DFT results

Calculations on Cd2Ge2PAs3 in C2, #5 with r2SCAN+D3(BJ) yield a computed band-gap energy of 0.34 eV. With rVV10, we obtain for C9H5N in P-1 (remark: doubtful) a hole conductivity effective mass (directional harmonic mean) of 2.939 m0. Calculations on In5Ga2AlN8 in P3m1, #156 (applied [1-100]–[11-20] shear of +1.12%) with r²SCAN yield an E_strained − E_unstrained of 0.378 meV per atom and a shear component of the stress tensor of 0.777 GPa. Calculations on Al3PAsSb in P3m1, #156 with PET-OMat-S (machine-learned potential) yield a volume per atom of 24.7 A^3/atom.